* Sc-Cu compound ScCu2 (space group P6/mmm), lattice parameters set to ScZn2 values: HSE06 density of states N(E) averaged over approximately EF ± 0.2 eV 0.571 states/eV per atom, average Fermi velocity 5.557 10⁵ m/s
* Sr2Zn4AlGaGe2 (space group Amm2): vdW-DF-C09 density of states N(E) averaged over approximately EF ± 0.2 eV 0.222 states/eV per atom
* Ir3Zn (space group P4/mmm): LDA density of states N(E) averaged over approximately EF ± 0.2 eV 0.690 states/eV per atom, average Fermi velocity 5.119 10⁵ m/s
* Ga2NAs (space group P3m1), +0.5% (0001) biaxial strain: SCAN density of states N(E) averaged over approximately EF ± 0.2 eV 0.118 states/eV per atom, ΔE vs. the undeformed cell 0.618 meV atom⁻¹, mean in-plane normal stress in the tension-positive convention 0.837 GPa
* Pt2ZrS2Se4 (space group P3m1), +4.5% shear, axes [11-20] and [1-100]: r²SCAN+rVV10 density of states N(E) averaged over approximately EF ± 0.2 eV 0.102 states/eV per atom, ΔE vs. the undeformed cell 7.805 meV atom⁻¹, shearing stress 2.567 GPa
* RhPd2In3 (space group P4/mmm): r2SCAN density of states N(E) averaged over approximately EF ± 0.2 eV 0.428 states/eV per atom, isotropically averaged Drude plasma energy 6.191 eV, unscreened plasma energy in the basal plane 6.267 eV, bare c-axis plasma frequency ωp,c 6.037 eV, orientation-averaged ρλ product 10.70 10⁻¹⁶ Ω m², ρ0λ within the basal plane 9.985 10⁻¹⁶ Ω m²
* Cu-Ni compound Cu5Ni (space group P4/mmm): AM05 density of states N(E) averaged over approximately EF ± 0.2 eV 0.473 states/eV per atom
* scandium indium telluride (ScInTe2) (space group R-3m): WC density of states N(E) averaged over approximately EF ± 0.2 eV 0.235 states/eV per atom, average Fermi velocity 2.628 10⁵ m/s
* VMo3 (space group Fm-3m), on the lattice of NbMo3: r2SCAN density of states N(E) averaged over approximately EF ± 0.2 eV 0.537 states/eV per atom, average Fermi velocity 6.374 10⁵ m/s, isotropically averaged Drude plasma energy 6.928 eV, orientation-averaged ρλ product 8.075 10⁻¹⁶ Ω m²
* Sc3Ru2Zn (space group P4/mmm): r²SCAN+D3(BJ) density of states N(E) averaged over approximately EF ± 0.2 eV 0.598 states/eV per atom
* epsilon-InNi: r2SCAN density of states N(E) averaged over approximately EF ± 0.2 eV 0.474 states/eV per atom, isotropically averaged Drude plasma energy 5.167 eV, unscreened plasma energy in the basal plane 2.969 eV, bare c-axis plasma frequency ωp,c 7.903 eV, orientation-averaged ρλ product 13.35 10⁻¹⁶ Ω m², ρ0λ within the basal plane 33.07 10⁻¹⁶ Ω m²
* TaPtSe3Te (space group Cm): LDA (remark: doubtful: the average over energy may be far from the value at the Fermi level itself, and can even change the other way) density of states N(E) averaged over approximately EF ± 0.2 eV 0.559 states/eV per atom
* zirconium telluride (Zr2Te) (space group P63/mmc), lattice parameters set to Zr2Se values: HSE06 density of states N(E) averaged over approximately EF ± 0.2 eV 0.298 states/eV per atom
* bct indium, uniaxially strained by +2% along [001]: HISS density of states N(E) averaged over approximately EF ± 0.2 eV 0.352 states/eV per atom, average Fermi velocity 18.49 10⁵ m/s
* titanium niobium gallium arsenide (TiNbGa2As2) (space group P4mm): HSE06 density of states N(E) averaged over approximately EF ± 0.2 eV 0.362 states/eV per atom, Voigt–Reuss–Hill shear modulus 62.06 GPa, E_Hill 159.9 GPa, elastic stiffness coefficient c11 212.5 GPa, elastic stiffness coefficient c12 109.9 GPa, elastic stiffness coefficient c13 65.08 GPa
* PdSe2 (space group Pnnm): SCAN density of states N(E) averaged over approximately EF ± 0.2 eV 0.530 states/eV per atom
* β-ZrSi (space group Cmcm): optPBE-vdW density of states N(E) averaged over approximately EF ± 0.2 eV 0.285 states/eV per atom, average Fermi velocity 4.746 10⁵ m/s
* Pd-Cu compound PdCu2 (space group C2/m): LDA density of states N(E) averaged over approximately EF ± 0.2 eV 0.326 states/eV per atom
* ZrNiSi4 (space group R-3m), on the lattice of TiNiSi4: LDA density of states N(E) averaged over approximately EF ± 0.2 eV 0.237 states/eV per atom
* Ta2Se (space group P4/nmm): HISS density of states N(E) averaged over approximately EF ± 0.2 eV 0.509 states/eV per atom
* palladium nickel indium antimonide (PdNi2InSb) (space group P3m1), at p = 2.5 GPa: mBEEF density of states N(E) averaged over approximately EF ± 0.2 eV 0.483 states/eV per atom
* ZrV2Mo3 (space group Cmmm): HSE06 density of states N(E) averaged over approximately EF ± 0.2 eV 0.804 states/eV per atom
* VRu2Zn (space group P4/mmm), at 16 GPa: r2SCAN density of states N(E) averaged over approximately EF ± 0.2 eV 0.590 states/eV per atom, average Fermi velocity 3.928 10⁵ m/s
* Al3BP3Sb (space group P3m1), at p = 2 GPa: HSE06 density of states N(E) averaged over approximately EF ± 0.2 eV 0.098 states/eV per atom
* Ti-Rh compound Ti2Rh (space group I4/mmm), uniaxially strained by -3% along [001]: AM05 density of states N(E) averaged over approximately EF ± 0.2 eV 0.525 states/eV per atom, average Fermi velocity 3.829 10⁵ m/s, ΔE vs. the undeformed cell 8.375 meV atom⁻¹, uniaxial tensile stress (negative in compression) -6.081 GPa
* Co-Ni-Cu-Al compound CoNiCuAl2 (space group P3m1), +3% shear, axes [0001] and [1-100]: r²SCAN-L density of states N(E) averaged over approximately EF ± 0.2 eV 0.572 states/eV per atom, ΔE vs. the undeformed cell 1.774 meV atom⁻¹, shearing stress 1.459 GPa
* WTiCAs (space group P63mc): r2SCAN density of states N(E) averaged over approximately EF ± 0.2 eV 0.395 states/eV per atom
* Mg-Sc-Cu compound MgScCu4 (space group F-43m), lattice parameters set to MgYCu4 values: r2SCAN density of states N(E) averaged over approximately EF ± 0.2 eV 0.498 states/eV per atom, isotropically averaged Drude plasma energy 4.774 eV, orientation-averaged ρλ product 12.29 10⁻¹⁶ Ω m²
* ordered Ba0.5Sr0.5As (space group P-6m2), lattice parameters set to BaCaAs2 values: vdW-DF3-opt1 density of states N(E) averaged over approximately EF ± 0.2 eV 0.121 states/eV per atom
* BaSrPdZn (space group R3m): rev-vdW-DF2 density of states N(E) averaged over approximately EF ± 0.2 eV 0.734 states/eV per atom
* Sr-Pt-Bi compound SrPtBi2 (space group Cmmm): optB88-vdW density of states N(E) averaged over approximately EF ± 0.2 eV 0.241 states/eV per atom
* barium palladium nickel silicide (BaPdNiSi) (space group R3m): r2SCAN density of states N(E) averaged over approximately EF ± 0.2 eV 0.620 states/eV per atom, average Fermi velocity 5.187 10⁵ m/s, isotropically averaged Drude plasma energy 5.446 eV, unscreened plasma energy in the basal plane 6.537 eV, bare c-axis plasma frequency ωp,c 1.879 eV, orientation-averaged ρλ product 11.31 10⁻¹⁶ Ω m²